Computed values

Compound  Symmetry  Method  Result
Ba3InGaSi2  #44  DFT (r2SCAN)  quadrupole coupling size (Ga) 5.81 MHz; highest NQR line (Ga) 2.98 MHz
BaPd2Si  #166  DFT (r2SCAN)  quadrupole coupling size (Pd) 145 MHz; highest NQR line (Pd) 43.5 MHz; field gradient Vzz (Si) 3.01 ×10²¹ V/m²; field gradient's asymmetry (Si) 0.00
KVO2(SeO4)·H2O  #14  DFT (r2SCAN)  quadrupole coupling size (V) 10.4 MHz; highest NQR line (V) 2.05 MHz; field gradient Vzz (Se) 4.77 ×10²¹ V/m²; field gradient's asymmetry (Se) 0.93
C22H22CoN8O6S2  #2  r2SCAN+rVV10  quadrupole coupling size (S) 1.61 MHz; highest NQR line (S) 0.883 MHz
C23H15NO  #2  r2SCAN+rVV10  quadrupole coupling size (N) 5.15 MHz; highest NQR line (N) 4.44 MHz
TmNiGe  Pnma  DFT (r2SCAN)  quadrupole coupling size (Ge) 31.8 MHz; highest NQR line (Ge) 5.26 MHz
K2Zn3AlF12  #166  DFT (r2SCAN)  quadrupole coupling size (Zn) 10.5 MHz; highest NQR line (Zn) 3.15 MHz; field gradient Vzz (Al) 0.21 ×10²¹ V/m²; field gradient's asymmetry (Al) 0.00; quadrupole coupling size (Al) 0.752 MHz; highest NQR line (Al) 0.226 MHz
chromium tantalate  #65  r2SCAN+U  quadrupole coupling size (Ta) 1771 MHz; highest NQR line (Ta) 340 MHz